DFT results

K2Li2SiSe4 (Ibam)
functional: r2SCAN
maximum zone-center phonon frequency without the nonanalytic correction: 449 cm^-1
frequency ω of the phonon with the highest Raman intensity: 219 cm^-1
dS/dΩ of the strongest Raman line with ω > 50 cm⁻¹: 367.5 10⁻⁹ per cm and steradian
total Raman efficiency S_tot for shifts above 50 cm⁻¹ without LO lines: 794.0 10⁻⁹ per cm and steradian
integrated intensity of the strongest Raman peak relative to the total above 50 cm⁻¹ (LO modes excluded): 46 %

Li2TiTeO6 (R3)
functional: r2SCAN+rVV10
maximum zone-center phonon frequency without the nonanalytic correction: 824 cm^-1
wavenumber of the most intense Raman band in the 120–400 cm⁻¹ region: 367 cm^-1
Raman efficiency of the most intense line between 120 and 400 cm⁻¹: 245.6 10⁻⁹ per cm and steradian
combined scattering efficiency of all Raman peaks from 120 to 400 cm⁻¹ (longitudinal optical phonons omitted): 852.6 10⁻⁹ per cm and steradian
area of the most intense Raman band in the 120–400 cm⁻¹ range as a percentage of the full-spectrum area: 16 %

MoAl5 (P6_322)
functional: r2SCAN
maximum zone-center phonon frequency without the nonanalytic correction: 420 cm^-1
frequency of the lowest-lying optical mode: 153 cm^-1
r.m.s. frequency √⟨ω²⟩ of the vibrational modes: 271 cm^-1

KCN (Pmmn)
functional: r2SCAN
maximum zone-center phonon frequency without the nonanalytic correction: 2142 cm^-1
wavenumber of the most intense Raman band in the 120–400 cm⁻¹ region: 127 cm^-1
Raman efficiency of the most intense line between 120 and 400 cm⁻¹: 102.9 10⁻⁹ per cm and steradian
combined scattering efficiency of all Raman peaks from 120 to 400 cm⁻¹ (longitudinal optical phonons omitted): 170.3 10⁻⁹ per cm and steradian
area of the most intense Raman band in the 120–400 cm⁻¹ range as a percentage of the full-spectrum area: 47 %

LaNi2Rh3H6 (P3m1)
functional: r2SCAN
maximum zone-center phonon frequency without the nonanalytic correction: 1439 cm^-1
frequency of the lowest-lying optical mode: 67 cm^-1
H vibrational wavenumber (in phase with its own images): 1026 cm^-1

Li3Pb (Fm-3m)
functional: r2SCAN
maximum zone-center phonon frequency without the nonanalytic correction: 341 cm^-1
frequency of the lowest-lying optical mode: 197 cm^-1
r.m.s. frequency √⟨ω²⟩ of the vibrational modes: 249 cm^-1

Ca2IrH5 (I4mm)
functional: r2SCAN
maximum zone-center phonon frequency without the nonanalytic correction: 2036 cm^-1
frequency of the lowest-lying optical mode: 153 cm^-1
H vibrational wavenumber (in phase with its own images): 1209 cm^-1

Bi2Br3Cl3 (P312)
functional: r2SCAN+rVV10
maximum zone-center phonon frequency without the nonanalytic correction: 245 cm^-1
Raman efficiency of the most intense line between 120 and 400 cm⁻¹: 492.5 10⁻⁹ per cm and steradian
combined scattering efficiency of all Raman peaks from 120 to 400 cm⁻¹ (longitudinal optical phonons omitted): 1369.6 10⁻⁹ per cm and steradian
area of the most intense Raman band in the 120–400 cm⁻¹ range as a percentage of the full-spectrum area: 24 %